DFT results

According to ωB97M-V//ωB97X-D3(BJ), gaseous Fe(CO)3(OH2)⁻ (doublet, in loosely held pieces, anion of: aquatricarbonyliron) (remark: a ground state's spin is unsure) has an electronic energy of the quartet relative to the doublet of 0.39 eV.
At the optB88-vdW on rev-vdW-DF2 geometries level, an ordered monolayer of the phosphonic acid C8H19O3P (R-PO(OH)2 → RPO3* + H2, R = octyl) on (0001) face of bare ruthenium (3.17 molecules/nm², 1 per cell) (remark: not checked against measurements; noisy by about 0.05 eV) shows a work function of the uncoated surface of 5.32 eV.
According to HSE06 (partly with r²SCAN force constants) + T-matrix, P_{Ga} in gallium(III) arsenide (defect charge +1, spin magnetic moment 1 μ_B) (remark: not checked against measurements; the defect's scattering is probably a little low; a weak resonance can come from the cell's size; leaves out scattering by the defect's spin or reorientation; from a small supercell, whose images affect the defect strongly) has a resonant phonon-scattering frequency of 1.3 THz.
At the B2GP-PLYP-D3(BJ)//ωB97X-D3(BJ) level, the electron-induced loss of a singly charged hydrogen cation from gas-phase GeHCl₂ leaving neutral GeCl₂ and 2 free electrons (remark: not checked against measurements) shows a thermochemical threshold energy at 0 K of 14.81 eV.
According to optB88-vdW//rev-vdW-DF2, the surface reaction SiCl₂CH₃_ads → CH₃_ads + SiCl₂_ads on CoSi₂(111), Si termination (remark: the same calculation in rev-vdW-DF2 missed its lab check) has an activation barrier from the adsorbed reactant of 0.95 eV.
At the ωB97M-V//ωB97X-D3(BJ) level, gaseous Rh(NH2)2 (name: diamidorhodium) (remark: not checked against measurements; spin-contaminated) shows a vertical ionization energy of 7.97 eV.
At the ωB97M-V//ωB97X-D3(BJ) level, gaseous CrOBr3 (name: tribromooxochromium) (remark: not checked against measurements; unsure, as CCSD(T) disagrees) shows a vertical electron affinity of 4.22 eV and an adiabatic electron affinity of 4.66 eV.
According to PBE0-D3(BJ), gaseous LiEt has a Li-C distance (centre to ligand) of 1.981 Å, an intrinsic atomic orbital charge on the central Li of 0.75 e and a Bader charge on the central Li of 0.89 e.